Relaxed structures from a DFT study of the etch step *CoF + *F → CoF2(g) (the Co is an adatom, and takes F from the terrace) on Co(0001) with 10.7 F per nm² on its terrace

They can include metastable forms and reference structures, such as a clean host or a free molecule. Learned potentials proposed many of the starting structures, and made any amorphous part.

A slab (Co65F10, net moment 122.9 μB), relaxed in r2SCAN+rVV10 with the first 32 atoms held:
75
Lattice="9.8533 0 0 -4.9267 8.5332 0 0 0 22.5" pbc="T T F"
Co 0 1.422 6
Co 2.463 1.422 6
Co 4.927 1.422 6
Co 7.39 1.422 6
Co -1.232 3.555 6
Co 1.232 3.555 6
Co 3.695 3.555 6
Co 6.158 3.555 6
Co -2.463 5.689 6
Co 0 5.689 6
Co 2.463 5.689 6
Co 4.927 5.689 6
Co -3.695 7.822 6
Co -1.232 7.822 6
Co 1.232 7.822 6
Co 3.695 7.822 6
Co 1.232 0.711 8.001
Co 3.695 0.711 8.001
Co 6.158 0.711 8.001
Co 8.622 0.711 8.001
Co 0 2.844 8.001
Co 2.463 2.844 8.001
Co 4.927 2.844 8.001
Co 7.39 2.844 8.001
Co -1.232 4.978 8.001
Co 1.232 4.978 8.001
Co 3.695 4.978 8.001
Co 6.158 4.978 8.001
Co -2.463 7.111 8.001
Co 0 7.111 8.001
Co 2.463 7.111 8.001
Co 4.927 7.111 8.001
Co -0.011 1.386 9.976
Co 7.39 1.406 10.028
Co 6.139 3.543 10.033
Co -1.248 3.575 10.017
Co 1.242 3.569 9.964
Co 3.683 3.574 10.021
Co 2.477 5.709 10.016
Co 4.947 5.709 10.033
Co -3.675 7.807 10.042
Co 2.482 1.44 10.061
Co 4.925 1.406 10.067
Co -2.472 5.687 10.116
Co -0.042 5.7 10.093
Co -1.211 7.844 10.128
Co 1.245 7.799 10.103
Co 3.711 7.818 10.093
Co 0.054 2.827 11.826
Co 1.255 0.744 11.909
Co 4.852 2.826 11.912
Co 3.698 4.953 11.913
Co 6.083 0.688 12.012
Co 8.691 0.756 12.045
Co 7.375 2.874 11.974
Co 6.176 4.892 12.046
Co 1.268 5.014 11.96
Co 2.475 7.08 12.049
Co 2.427 2.893 12.062
Co -2.35 7.078 12.059
Co 5.019 7.082 12.113
Co -1.163 4.839 12.319
Co 0.067 7.081 12.347
Co 3.651 0.766 12.35
F 7.356 1.47 13.359
F 4.835 5.504 13.417
F 3.762 7.845 13.417
F 3.722 2.443 13.533
F -2.851 8.479 13.492
F 5.037 0.095 13.618
F 7.255 4.135 13.55
F 1.465 6.21 13.597
F -1.289 6.348 13.615
Co 0.732 3.662 13.816
F 0.787 3.389 15.517

A slab (Co65F10, net moment 123.1 μB), relaxed in r2SCAN+rVV10 with the first 32 atoms held:
75
Lattice="9.8533 0 0 -4.9267 8.5332 0 0 0 22.5" pbc="T T F"
Co 0 1.422 6
Co 2.463 1.422 6
Co 4.927 1.422 6
Co 7.39 1.422 6
Co -1.232 3.555 6
Co 1.232 3.555 6
Co 3.695 3.555 6
Co 6.158 3.555 6
Co -2.463 5.689 6
Co 0 5.689 6
Co 2.463 5.689 6
Co 4.927 5.689 6
Co -3.695 7.822 6
Co -1.232 7.822 6
Co 1.232 7.822 6
Co 3.695 7.822 6
Co 1.232 0.711 8.001
Co 3.695 0.711 8.001
Co 6.158 0.711 8.001
Co 8.622 0.711 8.001
Co 0 2.844 8.001
Co 2.463 2.844 8.001
Co 4.927 2.844 8.001
Co 7.39 2.844 8.001
Co -1.232 4.978 8.001
Co 1.232 4.978 8.001
Co 3.695 4.978 8.001
Co 6.158 4.978 8.001
Co -2.463 7.111 8.001
Co 0 7.111 8.001
Co 2.463 7.111 8.001
Co 4.927 7.111 8.001
Co -0.014 1.412 10
Co 2.462 1.441 10.033
Co 1.215 3.543 9.967
Co 3.684 3.554 10.045
Co -0.043 5.708 10.019
Co 2.478 5.724 9.978
Co 4.928 5.664 9.988
Co -3.701 7.824 9.972
Co 1.232 7.843 10.021
Co 3.678 7.828 10.029
Co 4.892 1.43 10.143
Co 7.396 1.437 10.115
Co 6.133 3.525 10.127
Co -1.278 3.604 10.11
Co -2.494 5.718 10.108
Co -1.239 7.863 10.1
Co 1.29 4.952 11.814
Co 1.278 0.674 11.853
Co 3.707 4.954 11.911
Co 5.061 7.022 11.888
Co 8.72 0.693 12.028
Co 6.147 0.767 12.027
Co 0.013 2.784 11.954
Co 2.441 2.862 12.005
Co 2.51 7.031 12.047
Co 0.009 7.088 11.996
Co 6.258 4.905 12.079
Co -2.398 7.106 12.104
Co 3.663 0.728 12.339
Co 4.891 2.843 12.334
Co -1.037 4.954 12.33
Co 7.473 2.756 12.355
F 3.941 7.675 13.347
F 1.266 7.795 13.39
F 4.815 4.58 13.477
F -2.801 8.524 13.491
F -0.921 1.982 13.586
F 6.149 1.958 13.637
F 3.447 2.23 13.621
F -2.419 4.304 13.608
F -1.124 6.528 13.563
Co 0.967 3.907 13.798
F 1.092 4.074 15.509

A slab (Co65F10, net moment 123 μB), relaxed in r2SCAN+rVV10 with the first 32 atoms held:
75
Lattice="9.8533 0 0 -4.9267 8.5332 0 0 0 22.5" pbc="T T F"
Co 0 1.422 6
Co 2.463 1.422 6
Co 4.927 1.422 6
Co 7.39 1.422 6
Co -1.232 3.555 6
Co 1.232 3.555 6
Co 3.695 3.555 6
Co 6.158 3.555 6
Co -2.463 5.689 6
Co 0 5.689 6
Co 2.463 5.689 6
Co 4.927 5.689 6
Co -3.695 7.822 6
Co -1.232 7.822 6
Co 1.232 7.822 6
Co 3.695 7.822 6
Co 1.232 0.711 8.001
Co 3.695 0.711 8.001
Co 6.158 0.711 8.001
Co 8.622 0.711 8.001
Co 0 2.844 8.001
Co 2.463 2.844 8.001
Co 4.927 2.844 8.001
Co 7.39 2.844 8.001
Co -1.232 4.978 8.001
Co 1.232 4.978 8.001
Co 3.695 4.978 8.001
Co 6.158 4.978 8.001
Co -2.463 7.111 8.001
Co 0 7.111 8.001
Co 2.463 7.111 8.001
Co 4.927 7.111 8.001
Co 0.015 1.424 10.021
Co 2.466 1.399 10.014
Co 1.229 3.54 9.965
Co -2.493 5.679 10.043
Co -0.033 5.718 9.977
Co 2.479 5.694 10.017
Co -3.694 7.792 10.034
Co 1.211 7.831 10.028
Co 3.687 7.846 10.033
Co 4.893 1.424 10.104
Co 7.37 1.432 10.067
Co -1.233 3.53 10.062
Co 6.16 3.528 10.13
Co 3.718 3.586 10.087
Co 4.921 5.697 10.114
Co -1.249 7.811 10.094
Co 1.184 4.94 11.829
Co 1.204 0.719 11.911
Co 8.637 0.785 11.911
Co -1.217 4.94 11.91
Co 6.17 0.788 12.012
Co 2.471 2.795 11.954
Co -0.001 7.029 12.047
Co 2.491 7.109 11.974
Co 4.838 7.138 12.046
Co 3.657 0.716 12.051
Co 0.056 2.85 12.063
Co 6.069 4.897 12.06
Co -2.54 7.045 12.116
Co 4.861 2.8 12.347
Co 3.539 4.987 12.312
Co 7.455 2.856 12.352
F -1.25 7.758 13.42
F 1.285 7.827 13.36
F -3.816 7.996 13.417
F -0.985 1.952 13.533
F -2.319 4.63 13.493
F 3.644 6.582 13.548
F 3.402 2.035 13.598
F 6.178 1.991 13.619
F 4.907 4.346 13.614
Co 1.579 3.933 13.816
F 1.287 4.005 15.513

A slab (Co64F8, net moment 119.9 μB), relaxed in r2SCAN+rVV10 with the first 32 atoms held:
72
Lattice="9.8533 0 0 -4.9267 8.5332 0 0 0 22.5" pbc="T T F"
Co 0 1.422 6
Co 2.463 1.422 6
Co 4.927 1.422 6
Co 7.39 1.422 6
Co -1.232 3.555 6
Co 1.232 3.555 6
Co 3.695 3.555 6
Co 6.158 3.555 6
Co -2.463 5.689 6
Co 0 5.689 6
Co 2.463 5.689 6
Co 4.927 5.689 6
Co -3.695 7.822 6
Co -1.232 7.822 6
Co 1.232 7.822 6
Co 3.695 7.822 6
Co 1.232 0.711 8.001
Co 3.695 0.711 8.001
Co 6.158 0.711 8.001
Co 8.622 0.711 8.001
Co 0 2.844 8.001
Co 2.463 2.844 8.001
Co 4.927 2.844 8.001
Co 7.39 2.844 8.001
Co -1.232 4.978 8.001
Co 1.232 4.978 8.001
Co 3.695 4.978 8.001
Co 6.158 4.978 8.001
Co -2.463 7.111 8.001
Co 0 7.111 8.001
Co 2.463 7.111 8.001
Co 4.927 7.111 8.001
Co 0.013 1.419 10.029
Co 2.465 1.405 10.013
Co 1.22 3.555 9.967
Co 3.723 3.571 10.028
Co -2.489 5.697 10.049
Co -0.015 5.703 10.015
Co 2.469 5.682 10.039
Co 1.222 7.829 10.026
Co 3.689 7.838 10.035
Co 4.907 1.421 10.073
Co 7.373 1.431 10.073
Co -1.243 3.536 10.072
Co 4.928 5.691 10.117
Co -3.692 7.803 10.051
Co -1.235 7.81 10.089
Co 6.161 3.539 10.153
Co 8.639 0.774 11.92
Co 2.472 2.857 11.877
Co 1.207 4.911 11.89
Co -1.231 4.963 11.926
Co 1.238 0.759 11.958
Co 3.655 0.78 11.995
Co 6.159 0.777 12.011
Co 0.048 2.847 12.008
Co 2.499 7.094 11.983
Co 4.857 7.153 12.044
Co 6.152 4.929 12.096
Co 0.005 7.042 12.052
Co -2.511 7.08 12.12
Co 4.857 2.808 12.246
Co 3.637 4.974 12.201
Co 7.448 2.848 12.352
F 1.29 7.813 13.375
F -1.245 7.916 13.407
F -3.807 7.982 13.435
F -0.958 1.982 13.521
F -2.279 4.561 13.542
F 3.637 6.503 13.525
F 6.105 1.996 13.602
F 4.917 4.297 13.565

A slab (Co64F8, net moment 119.4 μB), relaxed in r2SCAN+rVV10 with the first 32 atoms held:
72
Lattice="9.8533 0 0 -4.9267 8.5332 0 0 0 22.5" pbc="T T F"
Co 0 1.422 6
Co 2.463 1.422 6
Co 4.927 1.422 6
Co 7.39 1.422 6
Co -1.232 3.555 6
Co 1.232 3.555 6
Co 3.695 3.555 6
Co 6.158 3.555 6
Co -2.463 5.689 6
Co 0 5.689 6
Co 2.463 5.689 6
Co 4.927 5.689 6
Co -3.695 7.822 6
Co -1.232 7.822 6
Co 1.232 7.822 6
Co 3.695 7.822 6
Co 1.232 0.711 8.001
Co 3.695 0.711 8.001
Co 6.158 0.711 8.001
Co 8.622 0.711 8.001
Co 0 2.844 8.001
Co 2.463 2.844 8.001
Co 4.927 2.844 8.001
Co 7.39 2.844 8.001
Co -1.232 4.978 8.001
Co 1.232 4.978 8.001
Co 3.695 4.978 8.001
Co 6.158 4.978 8.001
Co -2.463 7.111 8.001
Co 0 7.111 8.001
Co 2.463 7.111 8.001
Co 4.927 7.111 8.001
Co 2.438 1.432 10.019
Co 4.93 1.417 10.039
Co -1.254 3.547 10.04
Co 3.704 3.554 10.028
Co 6.176 3.567 10.048
Co 0.003 5.686 10.013
Co 2.45 5.703 10.043
Co 4.922 5.701 10.045
Co -1.25 7.812 10.036
Co 1.233 7.848 10.03
Co 0.003 1.419 10.065
Co 7.389 1.427 10.096
Co 1.223 3.56 10.055
Co -2.466 5.705 10.073
Co 3.704 7.82 10.068
Co -3.697 7.826 10.192
Co 3.656 0.736 11.913
Co 4.887 2.821 11.943
Co 3.654 4.99 11.948
Co -0.021 7.052 11.945
Co 8.675 0.673 12.021
Co 0.055 2.833 11.972
Co 2.485 2.883 12.005
Co -1.177 5.033 11.962
Co 1.258 4.959 11.988
Co 6.113 5.046 12.013
Co 2.499 7.079 11.974
Co 6.092 0.696 12.066
Co 7.4 2.877 12.126
Co 1.248 0.764 12.189
Co -2.387 7.091 12.223
Co 4.889 7.098 12.234
F 7.393 1.354 13.419
F 5.947 3.576 13.406
F -1.039 3.681 13.408
F 1.191 7.629 13.387
F 2.696 0.119 13.524
F 2.462 4.286 13.476
F -0.032 0.078 13.573
F 6.208 6.311 13.569

A slab (Co64F8, net moment 119.5 μB), relaxed in r2SCAN+rVV10 with the first 32 atoms held:
72
Lattice="9.8533 0 0 -4.9267 8.5332 0 0 0 22.5" pbc="T T F"
Co 0 1.422 6
Co 2.463 1.422 6
Co 4.927 1.422 6
Co 7.39 1.422 6
Co -1.232 3.555 6
Co 1.232 3.555 6
Co 3.695 3.555 6
Co 6.158 3.555 6
Co -2.463 5.689 6
Co 0 5.689 6
Co 2.463 5.689 6
Co 4.927 5.689 6
Co -3.695 7.822 6
Co -1.232 7.822 6
Co 1.232 7.822 6
Co 3.695 7.822 6
Co 1.232 0.711 8.001
Co 3.695 0.711 8.001
Co 6.158 0.711 8.001
Co 8.622 0.711 8.001
Co 0 2.844 8.001
Co 2.463 2.844 8.001
Co 4.927 2.844 8.001
Co 7.39 2.844 8.001
Co -1.232 4.978 8.001
Co 1.232 4.978 8.001
Co 3.695 4.978 8.001
Co 6.158 4.978 8.001
Co -2.463 7.111 8.001
Co 0 7.111 8.001
Co 2.463 7.111 8.001
Co 4.927 7.111 8.001
Co -0.018 1.416 10.027
Co 4.936 1.439 10.043
Co 7.361 1.415 10.039
Co 1.247 3.549 10.044
Co -1.229 3.562 10.03
Co 6.149 3.555 10.048
Co -2.464 5.686 10.05
Co -3.688 7.812 9.995
Co -1.224 7.817 10.049
Co 2.456 1.435 10.052
Co 3.674 3.567 10.137
Co -0.006 5.692 10.061
Co 2.472 5.708 10.058
Co 4.919 5.678 10.087
Co 1.223 7.825 10.099
Co 3.68 7.831 10.058
Co 3.681 0.713 11.922
Co 0.032 2.849 11.93
Co 7.425 2.863 11.935
Co 4.918 7.171 11.947
Co 1.213 0.684 11.956
Co 8.659 0.732 11.963
Co 1.314 4.929 11.952
Co 6.143 4.928 12.026
Co -2.496 7.175 11.977
Co 6.146 0.76 12.107
Co 4.878 2.873 12.078
Co -1.225 4.911 12.057
Co -0.03 7.133 12.076
Co 2.494 7.08 12.068
Co 2.428 2.862 12.3
Co 3.662 5.025 12.267
F 7.55 1.542 13.41
F 0.116 5.525 13.396
F -2.507 5.798 13.399
F 3.762 1.89 13.51
F 1.04 2.009 13.492
F 5.003 4.24 13.55
F 3.867 6.633 13.53
F 1.218 7.858 13.463

A slab (Co65F10, net moment 122.5 μB), relaxed in r2SCAN+rVV10 with the first 32 atoms held:
75
Lattice="9.8533 0 0 -4.9267 8.5332 0 0 0 22.5" pbc="T T F"
Co 0 1.422 6
Co 2.463 1.422 6
Co 4.927 1.422 6
Co 7.39 1.422 6
Co -1.232 3.555 6
Co 1.232 3.555 6
Co 3.695 3.555 6
Co 6.158 3.555 6
Co -2.463 5.689 6
Co 0 5.689 6
Co 2.463 5.689 6
Co 4.927 5.689 6
Co -3.695 7.822 6
Co -1.232 7.822 6
Co 1.232 7.822 6
Co 3.695 7.822 6
Co 1.232 0.711 8.001
Co 3.695 0.711 8.001
Co 6.158 0.711 8.001
Co 8.622 0.711 8.001
Co 0 2.844 8.001
Co 2.463 2.844 8.001
Co 4.927 2.844 8.001
Co 7.39 2.844 8.001
Co -1.232 4.978 8.001
Co 1.232 4.978 8.001
Co 3.695 4.978 8.001
Co 6.158 4.978 8.001
Co -2.463 7.111 8.001
Co 0 7.111 8.001
Co 2.463 7.111 8.001
Co 4.927 7.111 8.001
Co 2.463 1.392 10.007
Co 4.929 1.405 10.036
Co 7.376 1.417 10.028
Co 1.207 3.546 9.971
Co 3.705 3.575 10.011
Co 6.158 3.554 10.03
Co -0.03 5.709 10.006
Co 2.481 5.694 10.011
Co 1.215 7.839 10.036
Co 3.691 7.829 10.03
Co 0.01 1.442 10.056
Co -1.213 3.561 10.056
Co 4.902 5.679 10.07
Co -1.256 7.812 10.118
Co -2.483 5.692 10.158
Co -3.706 7.809 10.157
Co 2.461 2.84 11.828
Co 1.224 4.984 11.828
Co 4.888 2.91 11.934
Co 2.499 7.051 11.933
Co 3.623 0.739 12.021
Co 8.69 0.722 11.969
Co 0.071 2.889 12.027
Co 7.429 2.904 11.969
Co -0.014 7.041 12.021
Co 1.233 0.726 12.143
Co 6.154 0.712 12.104
Co -1.219 4.977 12.145
Co 6.126 4.959 12.127
Co 4.892 7.098 12.127
Co 3.613 4.934 12.186
Co -2.438 7.129 12.372
F 7.495 1.487 13.367
F 4.84 1.619 13.397
F 1.357 7.653 13.398
F 9.743 0.064 13.501
F 7.389 4.146 13.501
F 2.526 0.21 13.603
F 5.975 6.297 13.58
F -1.018 6.352 13.603
Co 1.882 3.935 13.83
F 0.313 3.028 14.048
F 3.423 4.82 14.209

A slab (Co65F10, net moment 122.2 μB), relaxed in r2SCAN+rVV10 with the first 32 atoms held:
75
Lattice="9.8533 0 0 -4.9267 8.5332 0 0 0 22.5" pbc="T T F"
Co 0 1.422 6
Co 2.463 1.422 6
Co 4.927 1.422 6
Co 7.39 1.422 6
Co -1.232 3.555 6
Co 1.232 3.555 6
Co 3.695 3.555 6
Co 6.158 3.555 6
Co -2.463 5.689 6
Co 0 5.689 6
Co 2.463 5.689 6
Co 4.927 5.689 6
Co -3.695 7.822 6
Co -1.232 7.822 6
Co 1.232 7.822 6
Co 3.695 7.822 6
Co 1.232 0.711 8.001
Co 3.695 0.711 8.001
Co 6.158 0.711 8.001
Co 8.622 0.711 8.001
Co 0 2.844 8.001
Co 2.463 2.844 8.001
Co 4.927 2.844 8.001
Co 7.39 2.844 8.001
Co -1.232 4.978 8.001
Co 1.232 4.978 8.001
Co 3.695 4.978 8.001
Co 6.158 4.978 8.001
Co -2.463 7.111 8.001
Co 0 7.111 8.001
Co 2.463 7.111 8.001
Co 4.927 7.111 8.001
Co -0.018 1.433 10.023
Co 2.459 1.405 9.989
Co 4.906 1.415 10.024
Co 7.411 1.439 10.046
Co 1.203 3.573 10.002
Co 3.724 3.578 9.987
Co -3.698 7.823 10.048
Co 1.232 7.827 10.004
Co 3.695 7.834 10.019
Co -1.244 3.586 10.103
Co 6.178 3.578 10.056
Co 2.478 5.668 10.063
Co 4.919 5.679 10.07
Co -1.223 7.833 10.052
Co -2.455 5.706 10.155
Co 0.001 5.7 10.155
Co 2.488 2.879 11.801
Co 1.293 0.733 11.927
Co 6.135 0.722 11.901
Co 3.639 0.747 12.015
Co 4.964 2.813 11.962
Co 0.041 2.898 12.006
Co 3.704 4.903 12.049
Co 2.422 7.087 11.966
Co 4.939 7.065 11.991
Co 8.615 0.749 12.058
Co 7.337 2.857 12.102
Co 6.154 5.006 12.145
Co -2.485 7.154 12.134
Co 0.015 7.155 12.113
Co 1.266 4.963 12.157
Co -1.21 4.952 12.338
F 0.18 1.41 13.385
F 3.648 7.811 13.371
F 6.129 1.888 13.479
F 1.354 6.459 13.502
F 6.04 6.504 13.523
F 0.161 4.107 13.598
F 7.296 4.173 13.594
F -1.215 6.621 13.556
Co 3.512 2.884 13.896
F 3.417 1.077 14.063
F 3.722 4.668 14.101

A slab (Co65F10, net moment 122.2 μB), relaxed in r2SCAN+rVV10 with the first 32 atoms held:
75
Lattice="9.8533 0 0 -4.9267 8.5332 0 0 0 22.5" pbc="T T F"
Co 0 1.422 6
Co 2.463 1.422 6
Co 4.927 1.422 6
Co 7.39 1.422 6
Co -1.232 3.555 6
Co 1.232 3.555 6
Co 3.695 3.555 6
Co 6.158 3.555 6
Co -2.463 5.689 6
Co 0 5.689 6
Co 2.463 5.689 6
Co 4.927 5.689 6
Co -3.695 7.822 6
Co -1.232 7.822 6
Co 1.232 7.822 6
Co 3.695 7.822 6
Co 1.232 0.711 8.001
Co 3.695 0.711 8.001
Co 6.158 0.711 8.001
Co 8.622 0.711 8.001
Co 0 2.844 8.001
Co 2.463 2.844 8.001
Co 4.927 2.844 8.001
Co 7.39 2.844 8.001
Co -1.232 4.978 8.001
Co 1.232 4.978 8.001
Co 3.695 4.978 8.001
Co 6.158 4.978 8.001
Co -2.463 7.111 8.001
Co 0 7.111 8.001
Co 2.463 7.111 8.001
Co 4.927 7.111 8.001
Co 2.455 1.398 10.009
Co 4.927 1.396 9.986
Co 7.379 1.432 10.033
Co -1.214 3.558 10.041
Co 1.195 3.553 9.983
Co 3.705 3.56 9.991
Co 6.151 3.571 10.022
Co -0.02 5.675 10.007
Co -0.01 1.428 10.069
Co 2.5 5.698 10.058
Co 4.92 5.699 10.062
Co -1.263 7.822 10.064
Co 1.235 7.803 10.065
Co 3.687 7.819 10.099
Co -2.472 5.697 10.157
Co -3.703 7.819 10.158
Co 2.435 2.874 11.81
Co 4.922 2.874 11.916
Co 7.456 2.867 11.903
Co 1.246 5.022 11.907
Co -0.058 7.065 11.887
Co 3.648 0.74 12.004
Co 6.181 0.699 12.001
Co 3.732 4.921 12.027
Co 8.577 0.687 12.085
Co 0.055 2.866 12.059
Co 6.17 4.936 12.147
Co -1.23 4.956 12.125
Co 4.932 7.066 12.111
Co 1.249 0.785 12.156
Co 2.387 7.061 12.199
Co -2.448 7.158 12.347
F 4.938 1.574 13.367
F 7.26 0.022 13.523
F -0.038 0.078 13.481
F 7.402 3.998 13.496
F -1.004 6.381 13.521
F 2.56 0.242 13.594
F 6.035 6.287 13.585
F 1.551 5.869 13.7
Co 2.027 3.865 13.897
F 3.757 4.571 14.012
F 0.406 2.971 14.066
